DFT results

optB86b-vdW predicts that PbMgAsO4F (No. 15) has a calculated minimum direct band gap of 3.592 eV.

r2SCAN+D3(BJ) predicts that C10Br8 (No. 14) has a conduction-band effective mass of 1.66 m₀.